Simulation summary

Compound, Space group, Method, Result
CsAg, Pm-3m, DFT (r2SCAN), theoretical density 4.58 g/cm3; energy relative to the most stable decomposition products 106 meV per atom; cohesion energy 1.67 eV atom⁻¹; total DOS at the Fermi energy 0.025 per eV per atom
LiCuMnSe2, "P21/m, No. 11", DFT (r2SCAN), theoretical density 4.94 g/cm3; energy relative to the most stable decomposition products 22 meV per atom; cohesion energy 3.58 eV atom⁻¹
La4IrPt3, "Pmm2, No. 25", DFT (r2SCAN), theoretical density 11.10 g/cm3; energy relative to the most stable decomposition products 7 meV per atom; cohesion energy 6.14 eV atom⁻¹; total DOS at the Fermi energy 0.66 per eV per atom
Rb2AgIrF6, "Fm-3m, No. 225", DFT-PBEsol, theoretical density 5.88 g/cm3